transition-state theory on rev-vdW-DF2//r²SCAN+rVV10 run on Si(001)-(2×1) with no spectator adsorbates around the reaction site, reaction H* + H* → H2(g) (recombinative desorption) at neighbouring atoms of two dimers in one row (Si-H and Si-H), 2.36 nm² surface cell (remark: r2SCAN+rVV10 missed its lab check on barriers; a bare dimer is flat rather than buckled in some state; the reference surface relaxed to a lower form) finished: log10 of the rate constant of crossing the barrier in s⁻¹ (400 °C) = -0.7, log10 of the rate constant of crossing the barrier in s⁻¹ (600 °C) = 2.7, log10 of the rate constant of crossing the barrier in s⁻¹ (800 °C) = 4.8, log10 of the rate constant of crossing the barrier in s⁻¹ (1000 °C) = 6.3
transition-state theory on HSE06-D3(BJ)//r²SCAN+rVV10 with a CCSD(T) cluster correction run on a-SiO2 with 4.1 Si-CH3 groups/nm², etch step (*O)3Si(CH3) + HF(g) + H2O(g) → (*O)2SiF(CH3) + *OH + H2O(g) (HF breaking the Si-O back bond, with H2O as the proton's relay), Si site with initial Si-O bond lengths of 1.61, 1.64 and 1.66 Å and Si-C of 1.84 Å, cleavage of the 1.66 Å bond, 1.45 nm² surface cell (remark: r2SCAN+rVV10 missed its lab check on barriers; may include the release of crowding strain; one patch of a glass that a learned potential made; one site of one small amorphous model) finished: log10 of the rate constant of crossing the barrier in s⁻¹ (from the adsorbed state, 25 °C) = -9.5, log10 of the rate constant of crossing the barrier in s⁻¹ (from the adsorbed state, 250 °C) = -1.1, log10 of the rate constant of crossing the barrier in s⁻¹ (from the adsorbed state, 600 °C) = 3.4
transition-state theory on HSE06-D3(BJ)//r²SCAN+rVV10 with a ωB97M-V cluster correction run on H-covered Si(001)-2×1, with one Ge atom in the nearest like top site that isn't bonded to the site, reaction H* + H* → H2(g) (recombinative desorption) at the two atoms of one dimer (Si-H and Si-H), 2.36 nm² cell (remark: r2SCAN+rVV10 missed its lab check on barriers) finished: log10 of the rate constant of crossing the barrier in s⁻¹ (400 °C) = -7.5, log10 of the rate constant of crossing the barrier in s⁻¹ (600 °C) = -2.7, log10 of the rate constant of crossing the barrier in s⁻¹ (800 °C) = 0.3, log10 of the rate constant of crossing the barrier in s⁻¹ (1000 °C) = 2.4